DFT results

Within r2SCAN+rVV10, RP Ca3Zr2O7 (at zero stress) (remark: not checked against measurements) is found to have an energy relative to 2 perovskite CaZrO3 + 1 rock-salt CaO of 286.8 meV per formula unit.